Simulation summary

compound	space group	method	result
Ca2NiIO6	#14	r2SCAN+U	per-atom electron population of the occupied Ni(3d) states 8.2; band center ε_3d − EF of occupied Ni states -3.98 eV; per-atom electron population of the occupied I(5p) states 1.8; band center ε_5p − EF of occupied I states -8.01 eV; per-atom electron population of the occupied O(2p) states 5.1; band center ε_2p − EF of occupied O states -4.06 eV
C5H11CuNO7S	#4	r2SCAN+rVV10	per-atom electron population of the occupied N(2p) states 3.7; VBM-referenced center of mass of the occupied N 2p partial DOS -5.92 eV; per-atom electron population of the occupied H(1s) states 0.5; VBM-referenced center of mass of the occupied H 1s partial DOS -7.05 eV; per-atom electron population of the occupied Cu(3d) states 9.2; VBM-referenced center of mass of the occupied Cu 3d partial DOS -2.07 eV